Relaxed structures from a DFT study of As substituting for Si at the Σ3 (112)[1-10] symmetric tilt grain boundary in diamond-cubic Si

They can include metastable forms and reference structures, such as a clean host or a free molecule. Learned potentials proposed many of the starting structures, and made any amorphous part.

A periodic cell (AsSi223, net moment 0.3 μB), relaxed in r2SCAN:
224
Lattice="11.549 9.4297 0 -3.8497 9.4297 0 0 0 31.8957" pbc="T T T"
Si -2.779 10.256 0.085
Si 0.858 10.255 0.083
Si 4.92 10.257 0.085
Si 8.559 10.254 0.082
Si 2.887 11.472 0.443
Si 10.588 11.472 0.444
Si -0.959 11.709 0.495
Si 6.74 11.708 0.495
Si 0.895 6.331 1.68
Si 4.881 6.328 1.677
Si -2.187 8.622 1.719
Si 0.265 8.625 1.726
Si 5.513 8.622 1.718
Si 7.968 8.625 1.727
Si 4.747 15.759 1.68
Si 8.731 15.757 1.675
Si -0.965 3.002 2.669
Si 2.888 3.186 2.693
Si 2.892 5.582 2.733
Si 2.885 12.431 2.671
Si 6.74 12.616 2.69
Si 6.741 15.014 2.734
Si -0.963 5.383 2.774
Si 2.885 14.81 2.773
Si 0.987 2.338 3.809
Si 0.935 11.774 3.821
Si 4.84 11.769 3.808
Si 8.636 11.772 3.821
Si -2.813 9.415 3.862
Si 0.874 9.416 3.885
Si 4.888 9.415 3.861
Si 8.582 9.418 3.882
Si 2.892 8.642 4.898
Si 6.744 18.068 4.905
Si -0.969 6.23 4.989
Si 6.75 6.238 4.988
Si 2.872 6.291 4.976
Si 6.742 15.712 4.977
Si -0.98 8.597 5.079
Si 6.724 8.603 5.074
Si 0.962 3.12 6.02
Si 4.802 5.451 6.032
Si 0.955 12.531 6.047
Si 4.818 12.546 6.02
Si 8.658 12.549 6.037
Si 0.963 5.47 6.084
Si 4.828 14.898 6.084
Si 8.652 14.902 6.101
Si -0.955 2.34 7.126
Si -0.979 11.748 7.131
Si 2.902 11.764 7.126
Si 6.73 11.757 7.135
Si 2.893 9.404 7.162
Si 10.609 9.411 7.169
Si -0.99 9.392 7.281
Si 6.731 9.396 7.274
As 4.802 6.245 8.332
Si 0.953 6.262 8.299
Si 0.978 8.61 8.294
Si 8.691 8.611 8.294
Si 4.827 15.692 8.298
Si 8.652 15.678 8.329
Si -2.913 8.594 8.393
Si 4.792 8.666 8.389
Si -0.949 3.123 9.334
Si 2.872 3.101 9.336
Si 2.894 12.535 9.334
Si 6.72 12.548 9.338
Si -0.956 5.488 9.447
Si 2.812 5.453 9.485
Si 2.957 14.891 9.476
Si 6.724 14.911 9.455
Si 0.955 2.265 10.41
Si 0.96 11.728 10.366
Si 4.811 11.692 10.404
Si 8.663 11.735 10.361
Si 0.973 9.387 10.507
Si 8.676 9.393 10.505
Si -2.9 9.361 10.657
Si 4.799 9.357 10.675
Si -0.934 6.29 11.687
Si 2.857 6.294 11.707
Si 6.763 6.295 11.702
Si 6.702 15.721 11.692
Si -0.892 8.652 11.758
Si 2.811 8.654 11.787
Si 6.814 8.655 11.761
Si 10.514 8.655 11.781
Si 0.959 12.612 12.494
Si 8.659 12.617 12.489
Si 0.959 2.995 12.596
Si 4.807 12.418 12.596
Si 0.956 5.353 12.728
Si 4.81 5.501 12.715
Si 4.813 14.78 12.726
Si 8.659 14.935 12.71
Si 2.959 2.422 13.719
Si 2.807 11.851 13.72
Si 6.812 11.854 13.716
Si 10.505 11.856 13.717
Si -0.275 9.563 13.918
Si 2.185 9.565 13.931
Si 7.427 9.566 13.921
Si 9.89 9.568 13.926
Si 0.96 5.277 15.069
Si 4.809 5.427 15.066
Si 4.808 14.705 15.067
Si 8.659 14.859 15.06
Si -1.011 4.03 15.469
Si 2.929 4.026 15.473
Si 2.839 13.456 15.471
Si 6.78 13.457 15.471
Si -0.862 8.609 16.032
Si 2.776 8.605 16.035
Si 6.838 8.609 16.032
Si 10.476 8.607 16.032
Si 0.955 7.154 16.443
Si 8.656 7.154 16.44
Si -2.891 7.39 16.39
Si 4.809 7.39 16.391
Si -1.032 3.108 17.622
Si 2.952 3.108 17.628
Si 2.817 12.537 17.624
Si 6.802 12.538 17.627
Si -0.27 10.241 17.677
Si 2.184 10.242 17.668
Si 7.43 10.241 17.677
Si 9.884 10.242 17.667
Si 0.957 6.248 18.64
Si 4.813 6.434 18.619
Si 4.807 15.677 18.638
Si 8.662 15.864 18.618
Si 0.958 3.849 18.683
Si 4.812 4.054 18.723
Si 4.808 13.279 18.683
Si 8.662 13.483 18.722
Si -0.938 7.095 19.772
Si 2.859 7.093 19.759
Si 6.762 7.095 19.772
Si 2.808 9.449 19.812
Si 10.507 9.449 19.811
Si -0.881 9.451 19.834
Si 6.819 9.451 19.834
Si 6.709 16.523 19.758
Si 0.953 0.794 20.853
Si 0.958 3.151 20.927
Si 4.803 10.224 20.853
Si 0.966 12.636 20.939
Si 4.808 12.581 20.927
Si 8.665 12.636 20.938
Si 0.976 10.266 21.029
Si 8.675 10.266 21.029
Si 2.877 3.959 22.037
Si -0.959 6.317 21.99
Si 2.882 6.311 21.97
Si 6.741 6.317 21.989
Si 6.727 13.388 22.037
Si 6.732 15.741 21.97
Si -0.954 3.962 22.05
Si 2.896 13.392 22.05
Si 0.972 7.107 23.084
Si 4.802 7.091 23.077
Si 8.671 7.107 23.084
Si -2.909 9.452 23.119
Si 4.791 9.452 23.119
Si 8.651 16.521 23.077
Si 0.982 9.467 23.232
Si 8.681 9.467 23.231
Si -0.986 10.254 24.242
Si 6.713 10.254 24.242
Si -0.957 3.186 24.28
Si 2.88 3.174 24.259
Si 2.909 10.266 24.342
Si 10.608 10.266 24.342
Si 2.892 12.616 24.28
Si 6.73 12.604 24.259
Si 0.977 6.311 25.289
Si 4.796 6.306 25.285
Si 4.826 15.741 25.289
Si 8.645 15.736 25.285
Si 0.971 3.946 25.403
Si 4.801 3.939 25.393
Si 4.821 13.375 25.403
Si 8.651 13.368 25.393
Si -0.966 7.123 26.311
Si 6.733 7.123 26.311
Si 2.888 7.163 26.36
Si 6.738 16.593 26.36
Si -0.98 9.465 26.451
Si 6.719 9.465 26.451
Si 2.896 9.496 26.606
Si 10.595 9.496 26.606
Si 0.994 3.139 27.643
Si 0.929 12.568 27.637
Si 4.843 12.568 27.643
Si 8.629 12.568 27.637
Si -2.817 10.204 27.729
Si 0.886 10.204 27.703
Si 4.882 10.204 27.728
Si 8.585 10.203 27.703
Si -0.963 6.24 28.44
Si 6.736 6.24 28.441
Si 2.888 6.431 28.546
Si 6.738 15.86 28.546
Si -0.963 3.921 28.66
Si 2.888 4.071 28.682
Si 2.886 13.351 28.66
Si 6.737 13.5 28.682
Si -2.809 7.004 29.667
Si 0.885 7.004 29.666
Si 4.89 7.005 29.668
Si 4.735 16.433 29.666
Si -2.192 9.293 29.875
Si 0.272 9.294 29.866
Si 5.507 9.293 29.875
Si 7.972 9.293 29.866
Si -0.961 4.002 31.011
Si 2.887 4.156 31.02
Si 2.887 13.432 31.011
Si 6.738 13.585 31.019
Si 0.917 5.406 31.423
Si 4.859 5.403 31.421
Si 4.766 14.834 31.422
Si 8.709 14.832 31.42

A periodic cell (AsSi223, net moment 0.3 μB), relaxed in r2SCAN:
224
Lattice="11.549 9.4297 0 -3.8497 9.4297 0 0 0 31.8957" pbc="T T T"
Si -2.782 10.252 0.084
Si 0.855 10.251 0.081
Si 4.918 10.253 0.081
Si 8.556 10.251 0.082
Si 2.884 11.468 0.441
Si 10.584 11.47 0.443
Si -0.962 11.705 0.494
Si 6.738 11.705 0.494
Si 0.891 6.326 1.678
Si 4.878 6.323 1.675
Si -2.191 8.617 1.718
Si 0.261 8.622 1.726
Si 5.511 8.617 1.714
Si 7.966 8.621 1.728
Si 4.745 15.754 1.678
Si 8.727 15.752 1.676
Si -0.967 2.998 2.67
Si 2.885 3.184 2.69
Si 2.886 5.581 2.731
Si 2.883 12.429 2.666
Si 6.737 12.613 2.689
Si 6.737 15.01 2.735
Si -0.966 5.377 2.774
Si 2.886 14.806 2.769
Si 0.987 2.337 3.811
Si 0.934 11.772 3.821
Si 4.836 11.769 3.807
Si 8.632 11.768 3.823
Si -2.813 9.411 3.862
Si 0.868 9.417 3.885
Si 4.884 9.414 3.853
Si 8.579 9.413 3.887
Si 2.888 8.632 4.879
Si 6.743 18.065 4.906
Si -0.97 6.224 4.989
Si 6.735 6.224 4.983
Si 2.883 6.281 4.973
Si 6.741 15.711 4.976
Si -0.981 8.593 5.081
Si 6.714 8.587 5.062
Si 0.964 3.12 6.022
Si 0.954 12.546 6.041
Si 8.659 12.544 6.04
Si 4.816 12.555 6.017
Si 0.967 5.471 6.087
Si 4.801 5.478 6.086
Si 4.823 14.905 6.085
Si 8.651 14.9 6.102
Si -0.954 2.34 7.13
Si 2.834 9.436 7.118
Si -0.973 11.755 7.134
Si 2.899 11.787 7.127
Si 6.723 11.77 7.137
Si 6.773 9.418 7.243
Si 10.604 9.411 7.17
Si -0.986 9.397 7.28
Si 4.804 6.184 8.337
Si 0.962 6.253 8.308
Si 0.974 8.602 8.3
Si 8.694 8.602 8.306
Si 4.823 15.682 8.308
Si 8.656 15.676 8.33
Si -2.912 8.593 8.395
As 4.786 8.6 8.392
Si -0.946 3.125 9.337
Si 2.87 3.12 9.337
Si 2.899 12.559 9.335
Si 6.724 12.556 9.341
Si -0.957 5.49 9.446
Si 2.862 5.487 9.463
Si 2.91 14.926 9.453
Si 6.731 14.918 9.456
Si 0.961 2.267 10.412
Si 0.963 11.742 10.362
Si 4.812 11.71 10.407
Si 8.665 11.739 10.364
Si 0.976 9.4 10.505
Si 8.681 9.399 10.509
Si -2.897 9.365 10.658
Si 4.811 9.396 10.741
Si -0.931 6.293 11.688
Si 2.855 6.291 11.7
Si 6.768 6.289 11.695
Si 6.705 15.723 11.696
Si 6.829 8.65 11.767
Si -0.887 8.657 11.756
Si 2.805 8.651 11.786
Si 10.518 8.656 11.783
Si 0.96 12.621 12.492
Si 8.662 12.622 12.492
Si 0.96 3 12.597
Si 4.811 12.42 12.602
Si 0.958 5.359 12.735
Si 4.812 5.509 12.715
Si 4.814 14.785 12.733
Si 8.663 14.94 12.713
Si 2.962 2.429 13.717
Si 2.807 11.859 13.719
Si 6.817 11.858 13.719
Si 10.508 11.859 13.719
Si -0.275 9.569 13.918
Si 2.187 9.573 13.931
Si 7.434 9.572 13.927
Si 9.895 9.57 13.929
Si 0.961 5.278 15.072
Si 4.812 5.431 15.064
Si 4.812 14.707 15.07
Si 8.662 14.861 15.062
Si -1.009 4.031 15.472
Si 2.932 4.03 15.473
Si 2.841 13.461 15.472
Si 6.784 13.459 15.473
Si -0.861 8.611 16.031
Si 2.778 8.608 16.034
Si 6.841 8.61 16.034
Si 10.48 8.608 16.035
Si 0.957 7.156 16.443
Si 8.659 7.155 16.442
Si -2.888 7.391 16.393
Si 4.811 7.393 16.391
Si -1.031 3.108 17.624
Si 2.954 3.109 17.627
Si 2.819 12.538 17.623
Si 6.804 12.538 17.628
Si -0.269 10.242 17.676
Si 2.185 10.243 17.668
Si 7.432 10.242 17.678
Si 9.886 10.243 17.668
Si 0.958 6.249 18.64
Si 4.814 6.435 18.618
Si 4.809 15.678 18.639
Si 8.664 15.863 18.619
Si 0.959 3.85 18.683
Si 4.813 4.054 18.723
Si 4.81 13.279 18.684
Si 8.663 13.483 18.724
Si -0.937 7.095 19.773
Si 2.86 7.094 19.759
Si 6.763 7.094 19.772
Si 2.809 9.449 19.811
Si 10.508 9.448 19.811
Si -0.88 9.451 19.833
Si 6.82 9.45 19.834
Si 6.71 16.523 19.759
Si 0.954 0.794 20.853
Si 0.958 3.151 20.926
Si 4.803 10.223 20.853
Si 0.966 12.636 20.939
Si 4.808 12.58 20.926
Si 8.665 12.635 20.939
Si 0.977 10.266 21.029
Si 8.676 10.265 21.03
Si 2.877 3.958 22.037
Si -0.959 6.316 21.99
Si 2.882 6.31 21.97
Si 6.741 6.316 21.989
Si 6.727 13.387 22.037
Si 6.732 15.739 21.97
Si -0.954 3.961 22.051
Si 2.896 13.391 22.05
Si 0.972 7.106 23.084
Si 4.802 7.09 23.076
Si 8.671 7.106 23.084
Si -2.909 9.451 23.119
Si 4.791 9.451 23.119
Si 8.651 16.52 23.077
Si 0.981 9.466 23.231
Si 8.681 9.466 23.231
Si -0.987 10.252 24.242
Si 6.713 10.252 24.242
Si -0.958 3.184 24.28
Si 2.88 3.172 24.259
Si 2.909 10.264 24.341
Si 10.608 10.264 24.341
Si 2.892 12.614 24.28
Si 6.729 12.602 24.259
Si 0.976 6.309 25.288
Si 4.795 6.304 25.284
Si 4.826 15.738 25.288
Si 8.645 15.734 25.284
Si 0.971 3.944 25.402
Si 4.801 3.936 25.393
Si 4.82 13.373 25.402
Si 8.65 13.366 25.393
Si -0.967 7.121 26.311
Si 6.733 7.121 26.31
Si 2.888 7.161 26.359
Si 6.737 16.591 26.36
Si -0.981 9.463 26.45
Si 6.719 9.463 26.45
Si 2.895 9.493 26.605
Si 10.595 9.493 26.605
Si 0.993 3.136 27.643
Si 0.928 12.565 27.636
Si 4.843 12.566 27.643
Si 8.628 12.565 27.636
Si -2.819 10.202 27.728
Si 0.885 10.2 27.702
Si 4.881 10.202 27.726
Si 8.584 10.2 27.702
Si -0.964 6.238 28.439
Si 6.735 6.238 28.439
Si 2.887 6.428 28.544
Si 6.737 15.857 28.544
Si -0.965 3.918 28.66
Si 2.886 4.068 28.681
Si 2.885 13.348 28.659
Si 6.736 13.497 28.681
Si -2.81 7.002 29.667
Si 0.884 7.001 29.664
Si 4.889 7.001 29.665
Si 4.734 16.431 29.664
Si -2.194 9.29 29.874
Si 0.271 9.291 29.864
Si 5.506 9.289 29.872
Si 7.971 9.29 29.864
Si -0.964 4 31.01
Si 2.885 4.153 31.018
Si 2.885 13.429 31.01
Si 6.736 13.582 31.018
Si 0.914 5.403 31.42
Si 4.856 5.4 31.419
Si 4.764 14.831 31.42
Si 8.706 14.83 31.42

A periodic cell (AsSi223, net moment 1 μB), relaxed in r2SCAN:
224
Lattice="11.549 9.4297 0 -3.8497 9.4297 0 0 0 31.8957" pbc="T T T"
Si -2.778 10.247 0.085
Si 0.859 10.245 0.082
Si 4.92 10.249 0.085
Si 8.558 10.245 0.082
Si 2.888 11.465 0.442
Si 10.588 11.463 0.443
Si -0.958 11.7 0.495
Si 6.74 11.701 0.495
Si 0.896 6.316 1.679
Si 4.88 6.318 1.676
Si -2.185 8.612 1.719
Si 0.269 8.614 1.728
Si 5.511 8.613 1.719
Si 7.965 8.614 1.727
Si 4.745 15.748 1.678
Si 8.731 15.746 1.675
Si -0.962 2.989 2.672
Si 2.891 3.176 2.693
Si 2.89 5.575 2.735
Si 2.885 12.421 2.67
Si 6.74 12.607 2.692
Si 6.739 15.006 2.734
Si -0.963 5.369 2.774
Si 2.886 14.801 2.774
Si 0.992 2.329 3.815
Si 0.937 11.76 3.824
Si 4.839 11.761 3.811
Si 8.636 11.76 3.824
Si -2.808 9.404 3.862
Si 0.879 9.404 3.885
Si 4.89 9.406 3.863
Si 8.578 9.405 3.882
Si 2.895 8.63 4.905
Si 6.744 18.061 4.9
Si -0.964 6.215 4.989
Si 6.733 6.219 4.989
Si 2.891 6.274 4.978
Si 6.741 15.704 4.977
Si -0.977 8.584 5.078
Si 6.722 8.59 5.08
Si 0.973 3.111 6.029
Si 0.96 12.538 6.041
Si 4.817 12.545 6.023
Si 8.659 12.539 6.041
Si 0.974 5.463 6.088
Si 4.804 5.465 6.1
Si 4.822 14.897 6.087
Si 8.653 14.893 6.1
Si -0.951 2.334 7.128
Si -0.963 11.738 7.141
Si 6.728 11.749 7.136
Si 2.897 11.763 7.128
Si 2.906 9.403 7.172
Si 10.605 9.403 7.164
Si -0.982 9.38 7.28
Si 6.716 9.389 7.282
Si 0.972 6.245 8.309
Si 4.808 6.243 8.328
Si 0.985 8.596 8.293
Si 8.685 8.605 8.292
Si 4.821 15.686 8.307
Si 8.656 15.67 8.328
Si -2.915 8.588 8.384
Si 4.79 8.592 8.392
Si -0.944 3.12 9.336
Si 2.883 3.107 9.347
Si 6.723 12.548 9.343
Si 2.903 12.556 9.334
Si -0.952 5.486 9.441
Si 2.884 5.466 9.443
Si 2.9 14.923 9.44
Si 6.728 14.913 9.451
Si 0.965 2.265 10.41
Si 0.983 11.72 10.374
Si 4.805 11.692 10.403
Si 8.665 11.736 10.364
Si 0.973 9.377 10.504
Si 8.676 9.395 10.5
Si -2.901 9.366 10.644
Si 4.796 9.361 10.659
Si -0.927 6.286 11.684
Si 2.862 6.26 11.681
Si 6.769 6.299 11.681
Si -0.902 8.647 11.745
Si 6.717 15.738 11.685
Si 2.81 8.619 11.764
Si 6.809 8.663 11.753
Si 10.518 8.667 11.775
Si 0.952 12.612 12.505
Si 8.664 12.625 12.49
Si 0.967 2.998 12.595
Si 4.861 12.487 12.562
Si 0.965 5.358 12.733
Si 4.826 5.503 12.716
Si 4.819 14.829 12.732
Si 8.665 14.943 12.711
Si -0.889 11.838 13.737
Si 6.818 11.862 13.726
Si 10.511 11.86 13.721
As 2.846 11.827 13.765
Si 2.114 9.413 13.898
Si -0.305 9.532 13.908
Si 7.424 9.569 13.915
Si 9.891 9.574 13.925
Si 0.959 5.279 15.068
Si 4.79 5.453 15.062
Si 4.831 14.738 15.066
Si 8.663 14.867 15.061
Si -1.012 4.032 15.472
Si 2.93 4.028 15.478
Si 6.786 13.468 15.475
Si 2.844 13.556 15.504
Si -0.872 8.609 16.04
Si 2.763 8.608 16.031
Si 6.835 8.623 16.03
Si 10.478 8.624 16.036
Si 0.948 7.153 16.444
Si 8.658 7.174 16.449
Si -2.898 7.395 16.396
Si 4.802 7.411 16.391
Si -1.036 3.118 17.626
Si 2.947 3.116 17.634
Si 6.8 12.547 17.629
Si 2.814 12.551 17.617
Si -0.279 10.248 17.677
Si 2.174 10.256 17.654
Si 7.429 10.251 17.676
Si 9.885 10.254 17.67
Si 0.951 6.255 18.643
Si 4.807 6.448 18.617
Si 4.804 15.687 18.639
Si 8.656 15.871 18.622
Si 0.953 3.858 18.688
Si 4.809 4.068 18.72
Si 4.805 13.29 18.68
Si 8.659 13.492 18.727
Si -0.943 7.102 19.775
Si 2.853 7.107 19.756
Si 6.758 7.103 19.771
Si -0.884 9.458 19.835
Si 2.803 9.462 19.803
Si 6.816 9.459 19.833
Si 10.505 9.458 19.812
Si 6.704 16.533 19.761
Si 4.798 10.231 20.849
Si 0.951 0.801 20.855
Si 0.956 3.157 20.93
Si 0.964 12.646 20.936
Si 4.804 12.588 20.923
Si 8.662 12.642 20.941
Si 0.974 10.276 21.026
Si 8.672 10.273 21.03
Si 2.875 3.968 22.035
Si -0.962 6.323 21.991
Si 2.879 6.32 21.967
Si 6.737 6.324 21.989
Si 2.893 13.398 22.049
Si 6.723 13.395 22.036
Si 6.729 15.747 21.971
Si -0.957 3.968 22.052
Si 0.969 7.114 23.084
Si 4.798 7.097 23.076
Si 8.668 7.112 23.085
Si -2.911 9.456 23.12
Si 4.788 9.457 23.116
Si 8.648 16.525 23.078
Si 0.98 9.475 23.229
Si 8.679 9.472 23.231
Si -0.988 10.258 24.241
Si 6.71 10.257 24.241
Si -0.959 3.189 24.28
Si 2.878 3.179 24.256
Si 2.907 10.27 24.341
Si 10.606 10.269 24.342
Si 2.89 12.62 24.278
Si 6.727 12.607 24.257
Si 0.975 6.314 25.287
Si 4.793 6.308 25.284
Si 4.824 15.742 25.288
Si 8.643 15.737 25.285
Si 0.97 3.948 25.401
Si 4.799 3.941 25.391
Si 4.819 13.377 25.402
Si 8.648 13.37 25.392
Si -0.968 7.124 26.311
Si 6.731 7.124 26.31
Si 2.886 7.164 26.36
Si -0.981 9.466 26.45
Si 6.717 9.466 26.45
Si 6.736 16.594 26.36
Si 2.895 9.496 26.605
Si 10.594 9.496 26.606
Si 0.993 3.138 27.641
Si 0.928 12.567 27.635
Si 4.842 12.567 27.642
Si 8.627 12.566 27.635
Si -2.819 10.203 27.728
Si 0.884 10.202 27.702
Si 4.88 10.203 27.728
Si 8.583 10.202 27.702
Si -0.964 6.237 28.439
Si 6.735 6.238 28.438
Si 2.887 6.428 28.545
Si 6.736 15.858 28.545
Si -0.965 3.918 28.659
Si 2.887 4.068 28.681
Si 2.884 13.349 28.658
Si 6.736 13.498 28.681
Si -2.81 7 29.667
Si 0.884 6.999 29.665
Si 4.889 7 29.667
Si 4.734 16.429 29.665
Si -2.193 9.288 29.873
Si 0.272 9.289 29.864
Si 5.506 9.289 29.874
Si 7.97 9.289 29.865
Si -0.962 3.994 31.009
Si 2.888 4.148 31.018
Si 2.887 13.425 31.009
Si 6.737 13.579 31.018
Si 0.917 5.397 31.42
Si 4.858 5.397 31.419
Si 4.766 14.827 31.419
Si 8.709 14.825 31.419

A periodic cell (AsSi223, net moment 0.3 μB), relaxed in r2SCAN:
224
Lattice="11.549 9.4297 0 -3.8497 9.4297 0 0 0 31.8957" pbc="T T T"
Si -2.781 10.25 0.083
Si 0.857 10.248 0.082
Si 4.918 10.25 0.083
Si 8.556 10.248 0.082
Si 2.885 11.467 0.441
Si 10.585 11.466 0.442
Si -0.961 11.703 0.493
Si 6.737 11.703 0.494
Si 0.893 6.321 1.678
Si 4.878 6.32 1.674
Si -2.189 8.615 1.718
Si 0.265 8.618 1.727
Si 5.509 8.615 1.717
Si 7.964 8.617 1.726
Si 4.742 15.75 1.677
Si 8.727 15.749 1.675
Si -0.968 2.994 2.669
Si 2.886 3.179 2.691
Si 2.886 5.578 2.733
Si 2.882 12.424 2.669
Si 6.734 12.609 2.692
Si 6.735 15.007 2.734
Si -0.966 5.374 2.773
Si 2.883 14.804 2.773
Si 0.985 2.333 3.81
Si 0.933 11.763 3.822
Si 4.834 11.763 3.814
Si 8.631 11.763 3.822
Si -2.814 9.408 3.861
Si 0.875 9.408 3.884
Si 4.886 9.408 3.862
Si 8.576 9.408 3.883
Si 2.892 8.634 4.902
Si 6.741 18.062 4.902
Si -0.97 6.222 4.989
Si 6.73 6.221 4.989
Si 2.886 6.277 4.976
Si 6.736 15.706 4.976
Si -0.981 8.591 5.079
Si 6.72 8.591 5.077
Si 0.962 3.117 6.021
Si 0.954 12.542 6.039
Si 4.81 12.546 6.027
Si 8.652 12.541 6.039
Si 0.967 5.468 6.085
Si 4.799 5.467 6.098
Si 4.817 14.898 6.087
Si 8.649 14.896 6.099
Si -0.975 11.748 7.131
Si 6.724 11.749 7.135
Si 2.888 11.766 7.133
Si 10.591 11.762 7.125
Si 2.904 9.407 7.167
Si 10.601 9.401 7.167
Si -0.987 9.39 7.282
Si 6.715 9.389 7.279
Si 4.803 6.245 8.327
Si 0.962 6.254 8.305
Si 0.983 8.604 8.289
Si 8.681 8.602 8.292
Si 4.815 15.683 8.308
Si 8.65 15.672 8.326
Si -2.915 8.59 8.389
Si 4.787 8.593 8.386
Si -0.953 3.119 9.334
Si 2.869 3.123 9.333
Si 6.719 12.547 9.339
Si 2.897 12.555 9.345
Si -0.957 5.483 9.434
Si 2.874 5.486 9.447
Si 2.892 14.92 9.441
Si 6.723 14.912 9.45
Si 0.962 2.259 10.395
Si 0.95 11.728 10.364
Si 4.809 11.697 10.41
Si 8.66 11.73 10.364
Si 0.983 9.388 10.499
Si 8.673 9.387 10.502
Si 4.807 9.365 10.649
Si -2.902 9.36 10.654
Si -0.942 6.286 11.677
Si 2.852 6.297 11.684
Si 6.765 6.284 11.685
Si -0.886 8.65 11.735
Si 6.701 15.719 11.69
Si 2.827 8.657 11.773
Si 6.809 8.651 11.758
Si 10.512 8.652 11.779
Si 0.987 12.626 12.489
Si 8.655 12.62 12.49
Si 0.888 3.041 12.556
Si 4.808 12.431 12.594
Si 0.955 5.389 12.731
Si 4.801 5.515 12.715
Si 4.808 14.789 12.734
Si 8.658 14.938 12.711
As 2.937 2.411 13.737
Si 2.814 11.851 13.735
Si 6.807 11.856 13.721
Si 10.493 11.852 13.732
Si -0.223 9.46 13.902
Si 2.215 9.555 13.919
Si 7.423 9.567 13.917
Si 9.887 9.558 13.923
Si 0.946 5.29 15.065
Si 4.832 5.444 15.062
Si 4.815 14.712 15.07
Si 8.66 14.86 15.059
Si -1.014 4.031 15.475
Si 2.939 4.101 15.51
Si 2.847 13.462 15.479
Si 6.783 13.458 15.473
Si -0.862 8.609 16.033
Si 2.784 8.611 16.037
Si 6.844 8.62 16.035
Si 10.476 8.611 16.033
Si 0.963 7.159 16.444
Si 8.657 7.158 16.445
Si -2.892 7.389 16.387
Si 4.819 7.404 16.398
Si -1.029 3.113 17.627
Si 2.957 3.111 17.631
Si 2.822 12.542 17.63
Si 6.806 12.543 17.63
Si -0.263 10.245 17.672
Si 2.19 10.248 17.668
Si 7.436 10.248 17.681
Si 9.888 10.248 17.669
Si 0.963 6.252 18.64
Si 4.816 6.441 18.62
Si 4.81 15.683 18.642
Si 8.666 15.868 18.618
Si 0.961 3.857 18.682
Si 4.815 4.062 18.723
Si 4.813 13.285 18.687
Si 8.664 13.489 18.725
Si -0.934 7.101 19.77
Si 2.862 7.1 19.761
Si 6.765 7.101 19.774
Si -0.88 9.457 19.834
Si 2.812 9.455 19.811
Si 6.822 9.456 19.836
Si 10.511 9.455 19.812
Si 6.712 16.529 19.759
Si 0.954 0.799 20.853
Si 0.961 3.155 20.926
Si 4.806 10.229 20.854
Si 0.967 12.641 20.938
Si 4.811 12.585 20.929
Si 8.668 12.64 20.94
Si 0.978 10.271 21.027
Si 8.679 10.272 21.03
Si -0.951 3.967 22.049
Si 2.879 3.964 22.036
Si -0.956 6.322 21.988
Si 2.884 6.315 21.971
Si 6.742 6.321 21.99
Si 2.897 13.397 22.05
Si 6.73 13.393 22.037
Si 6.734 15.745 21.97
Si -2.896 7.095 23.075
Si 0.973 7.112 23.083
Si 4.803 7.095 23.076
Si 8.673 7.111 23.083
Si -2.906 9.455 23.119
Si 4.793 9.455 23.119
Si 0.984 9.472 23.23
Si 8.684 9.471 23.231
Si -0.984 10.257 24.241
Si 6.715 10.257 24.241
Si -0.955 3.189 24.278
Si 2.882 3.177 24.258
Si 2.911 10.27 24.341
Si 10.611 10.269 24.341
Si 2.893 12.619 24.279
Si 6.732 12.606 24.258
Si 0.977 6.313 25.287
Si 4.797 6.308 25.284
Si 4.827 15.742 25.287
Si 8.647 15.738 25.283
Si 0.972 3.948 25.401
Si 4.802 3.941 25.391
Si 4.822 13.377 25.401
Si 8.653 13.37 25.391
Si -0.965 7.124 26.31
Si 6.735 7.125 26.31
Si 2.889 7.165 26.358
Si -0.979 9.466 26.45
Si 6.721 9.466 26.45
Si 6.739 16.594 26.358
Si 2.897 9.496 26.605
Si 10.596 9.496 26.605
Si 0.994 3.138 27.641
Si 0.93 12.567 27.635
Si 4.844 12.568 27.641
Si 8.629 12.567 27.635
Si -2.817 10.204 27.727
Si 0.886 10.203 27.702
Si 4.882 10.204 27.726
Si 8.585 10.203 27.702
Si -0.963 6.239 28.438
Si 6.736 6.239 28.438
Si 2.888 6.429 28.543
Si 6.738 15.858 28.543
Si -0.964 3.92 28.658
Si 2.888 4.069 28.68
Si 2.886 13.349 28.658
Si 6.737 13.499 28.68
Si -2.81 7.001 29.666
Si 0.885 7.001 29.664
Si 4.889 7.002 29.665
Si 4.735 16.431 29.663
Si -2.193 9.29 29.873
Si 0.271 9.29 29.864
Si 5.506 9.29 29.872
Si 7.97 9.291 29.864
Si -0.964 3.997 31.008
Si 2.886 4.151 31.017
Si 2.886 13.428 31.008
Si 6.736 13.58 31.017
Si 0.915 5.399 31.419
Si 4.857 5.399 31.418
Si 4.765 14.829 31.419
Si 8.707 14.828 31.418
